DFT results

Compound & Case & Theory & Remark & Result \\
\hline
B_Si–H complex near the Si(001)/SiO$_2$ interface & Si side of interface 1, d = 3.7 Å & TASK & one site in one model; one charge is only metastable; the passivant doesn't stay bonded at the defect; its depth differs with its charge; the same calculation in HSE06 missed its lab check & transition level above valence band of Si (0/-1) 1.19 eV; transition level above valence band of Si (-1/-2) 1.33 eV \\
H interstitial near the Si(001) interface with Si$_4$O$_5$N$_2$ & 2.5 Å into Si from interface 2, 2 Si bonds at q = +1, 1 Si bonds at q = -1 & TASK & one site in one model; its depth differs with its charge; the same calculation in HSE06 missed its lab check & transition level above valence band of Si (+1/-1) 0.44 eV \\
an N vacancy near the interface of Si3N4 on Si(001) & 0.3 Å into the amorphous Si3N4 from interface 1, at a site bonded to 3 Si & HSE06 & one site in one model; the carrier is trapped on other atoms nearby; the defect moves or rebonds away from this site; not converged with the cell's size; this method missed its lab check & transition level above valence band of Si (0/-1) 0.46 eV; transition level below conduction band of Si (0/-1) 0.67 eV; transition level above valence band of amorphous Si3N4 (0/-1) 1.96 eV; transition level below conduction band of amorphous Si3N4 (0/-1) 2.49 eV \\
a Si dangling bond (backed by two Si and one O) near the interface of HfO2/SiO2 on Si(001) & 0.5 Å into the Si from interface 4, the lower (001) face of Si against SiO2 & HSE06 & one site in one model; this method failed its lab check & transition level above valence band of Si (+1/0) 0.24 eV; transition level above valence band of Si (0/-1) 1.09 eV \\
H interstitial near the interfaces of a Hf$_{0.5}$Zr$_{0.5}$O$_2$/SiO$_2$/Si(001) gate stack & 0.3 Å into the amorphous SiO2 from interface 4, the lower (001) face of Si against SiO2, bonded to 1 O at charge +1, bonded to 1 Si at charge -1 & HISS & one site in one model; one charge is only metastable; its depth differs with its charge; the same calculation in HSE06 missed its lab check & transition level above valence band of Si (0/-1) -0.19 eV \\
H interstitial near the Si(001) interface with Al$_2$O$_3$ & 0.2 Å into the Si from interface 2, the lower (001) face of Si against Al2O3, bonded to 1 O at charge +1, bonded to 1 Si at charge -1 & r2SCAN & one site in one model; not converged with the cell's size; its depth differs with its charge; the same calculation in HSE06 missed its lab check & transition level above valence band of Si (+1/-1) 0.17 eV \\